Na7SrMgPd (space group P4mm) was studied in DFT-r2SCAN, where its theoretical density equals 1.90 g cm⁻³, its ΔE vs. competing phases equals 71 meV per atom, its E_coh per atom equals 1.60 eV atom⁻¹ and its density of states at the Fermi level equals 0.48 per eV per atom. PtSiS (space group #198) was studied in HSE06, on the structure from r2SCAN+rVV10, of the electrons alone, at long wavelengths, where its HSE06-calculated refractive-index anisotropy Δn equals 0.000 and its refractive index n (HSE06) equals 3.657. Sc4TaN5 (space group C2/m) was studied in DFT-r2SCAN, where its modulus of elasticity in shear equals 183 GPa and its elastic modulus (E) equals 439 GPa. a (103)-oriented Ni2Be6Si surface (space group #141) (no spin) was studied in DFT-r2SCAN, where its surface formation energy equals 2.08 J/m². ordered K0.625Na0.25Li0.125Si (space group #4) (temperature: 300) was studied in Boltzmann equation in PET-MAD, on a structure that the potential relaxed and DFT didn't, where its off-diagonal share of the lattice thermal conductivity at 300 K in an MLIP-based BTE calculation equals 62.00 %, its MLIP-BTE ratio of four-phonon to total scattering for heat-conducting modes at T = 300 K equals 13.0 %, its mean free path above which phonons carry half of the heat at 300 K (Boltzmann transport, machine-learned potential) equals 4.0 nm, its a-axis lattice thermal conductivity at 300 K (BTE, machine-learned potential) equals 0.34 W/mK, its κph,b (300 K, MLIP + BTE) equals 0.38 W/mK and its κph ∥ c (300 K, BTE, ML potential) equals 0.48 W/mK. Within r2SCAN+D4, HfTe (space group #129) is found to have a theoretical density of 10.08 g cm⁻³, a ΔE vs. competing phases of 19 meV per atom and a density of states at the Fermi level of 0.54 per eV per atom. Within r2SCAN+rVV10, GaHfNBr (space group Pmmn) is found to have a mean atomic volume of 23.6 Å³/atom. Within an optimally tuned hybrid with spin-orbit coupling, Hf2TiS6 (space group #12) is found to have a theoretical energy gap of 1.29 eV. Within r2SCAN+D4, ordered Ge0.5Si0.5As (space group #160) is found to have a modulus of elasticity in shear of 27 GPa and an elastic modulus (E) of 64 GPa. Cu4ZnFeGe2S8 (space group Amm2) was studied in DFT-r2SCAN, where its theoretical energy gap equals 0.88 eV. Within rev-vdW-DF2, Zr3As2Se2 (space group #166) is found to have a theoretical density of 6.18 g cm⁻³, a ΔE vs. competing phases of 30 meV per atom and a density of states at the Fermi level of 0.38 per eV per atom. Within r2SCAN+rVV10, MoTe3O9 (space group #148) is found to have a mean atomic volume of 14.0 Å³/atom. Within strained cells' stresses (r2SCAN+rVV10), In2GaAlSiTe4 (space group P1) (temperature: 600, bands: hse06, carriers: electrons, doping: 19) is found to have an AMSET input longitudinal modulus of 64 GPa. Y3Ta3NiOsIr4Sb6 (space group Pmm2) was studied in DFT-r2SCAN, where its net magnetic moment μ equals 0.00 μB per atom. Sr2CaHgHf2ZrTiO12 (space group #1) (temperature: 300) was studied in Boltzmann equation in PET-MAD, on a structure that the potential relaxed and DFT didn't, where its off-diagonal share of the lattice thermal conductivity at 300 K in an MLIP-based BTE calculation equals 44.27 %, its MLIP-BTE ratio of four-phonon to total scattering for heat-conducting modes at T = 300 K equals 10.6 %, its mean free path above which phonons carry half of the heat at 300 K (Boltzmann transport, machine-learned potential) equals 2.2 nm, its a-axis lattice thermal conductivity at 300 K (BTE, machine-learned potential) equals 1.62 W/mK, its κph,b (300 K, MLIP + BTE) equals 1.78 W/mK and its κph ∥ c (300 K, BTE, ML potential) equals 1.68 W/mK. Within r2SCAN+rVV10, Cs2GeTe3 (space group C2/m) is found to have a theoretical density of 4.51 g cm⁻³, a ΔE vs. competing phases of 14 meV per atom and an E_coh per atom of 2.98 eV atom⁻¹.